Compound	Space group	Case	Method	Remark	Result
tetragonal As4BeMgSi2	I-4, tetragonal	-	r²SCAN+rVV10+SOC	-	theoretical electronic band gap 1.3 eV
orthorhombic Ge2SiSn3	Imm2, orthorhombic	-	HSE06 hybrid DFT	-	effective mass of electrons 0.02 mₑ
trigonal Cu2GaO4Sc	P-3m1, trigonal	-	PET-OMat-S (machine-learned potential)	-	cell volume per atom 12 Å³/atom
tetragonal IrNiPtTa	I-4m2, tetragonal	-	r²SCAN+rVV10	-	near-Fermi-level density of states (DOS, window half-width ≈ 0.2 eV) 0.672 states/eV per atom; average band velocity magnitude at E_F 3.589 10⁵ m/s
cubic carbon diselenide	Pa-3, cubic	-	rVV10	-	E_f 0.7 eV atom⁻¹
tetragonal AgGaSe4Sn	I-4, tetragonal	-	HSE06 hybrid DFT	-	theoretical minimum direct energy gap 1.856 eV
trigonal Be2P2Sr	P-3m1, trigonal	-	DFT (PBEsol)	doubtful	effective mass of electrons 0.41 mₑ
monoclinic AsGaIn2Sb2	Cm, monoclinic	-	DFT (PBEsol)	-	θ_D from the mean sound velocity 220.2 K
BaZnO2	P3121	-	r2SCAN meta-GGA	doubtful: two programs disagree under PBEsol	average nearest-neighbor distance around Ba (CN = 4) 2.680 Å
monoclinic CdHg2S5SeZn3	Cm, monoclinic	+3.6% biaxial (001) strain at constant perpendicular cell length	HSE06 hybrid DFT	-	lowest zone-centre optic mode frequency (negative when imaginary) 24.06 cm⁻¹
rhombohedral Al4InP4Sb	R3m, rhombohedral	-	DFT (PBEsol)	without LO-TO splitting	highest optical phonon frequency at Γ 449 cm⁻¹
LiLuNiSn	F-43m	-	DFT-LDA	-	lowest zone-centre optic mode frequency (negative when imaginary) 154.2 cm⁻¹
NbVN2	Pmm2	2 + 2 superlattice	PET-MAD-S 1.6 (machine-learned potential)	-	E_f -1.3 eV atom⁻¹
tetragonal La2MgNZn	P4/mmm, tetragonal	at p = 3 GPa	HISS	-	near-Fermi-level density of states (DOS, window half-width ≈ 0.2 eV) 0.529 states/eV per atom
tetragonal Al2B3N5	I-4m2, tetragonal	at p = 10 GPa	HSE06 hybrid DFT	-	cell parameter a 2.703 Å; unit cell dimension c 19.86 Å; mass per unit volume 3.579 g/cc; average nearest-neighbour interatomic distance 1.659 Å; minimum distance from Al to its nearest neighbors 1.798 Å; longest Al bond length in the first coordination shell 1.808 Å
triclinic O12PbSe4Sn	P-1, triclinic	-	r2SCAN meta-GGA	-	theoretical electronic band gap 2.5 eV
hexagonal titanium monoselenide	P6_3/mmc, hexagonal	-	DFT (PBEsol)	-	near-Fermi-level density of states (DOS, window half-width ≈ 0.2 eV) 0.557 states/eV per atom; average band velocity magnitude at E_F 2.488 10⁵ m/s
MoPt2-type Pt2W	-	uniaxial [100] strain of -1.5%	DFT (PBEsol)	without LO-TO splitting	highest optical phonon frequency at Γ 189 cm⁻¹
Ru2PtAl3	Cmmm	at 3 GPa	r2SCAN meta-GGA	without LO-TO splitting	highest optical phonon frequency at Γ 361 cm⁻¹
tetragonal LaNaO4V	P4/nmm, tetragonal	-	vdW-DF-cx	not the ground state	near-Fermi-level density of states (DOS, window half-width ≈ 0.4 eV) 0.444 states/eV per atom; spin polarisation of the electronic states near the Fermi level 65.79 %; largest atomic spin magnetic moment 0.696 μB
trigonal Al2AsGa2P3	P3m1, trigonal	-	DFT-LDA	-	E_f -0.5 eV atom⁻¹
orthorhombic Hf2N4VZr	Pmmm, orthorhombic	-	SevenNet-l3i5 (machine-learned potential)	without LO-TO splitting	highest optical phonon frequency at Γ 517 cm⁻¹
In3Ga2AlSb6	C222	-	r²SCAN+D3(BJ)-ATM	-	theoretical minimum direct energy gap 0.387 eV
D1a MoNi4	-	-	r2SCAN meta-GGA	-	near-Fermi-level density of states (DOS, window half-width ≈ 0.4 eV) 1.024 states/eV per atom; maximum zone-centre vibrational frequency of the computational cell 275.1 cm⁻¹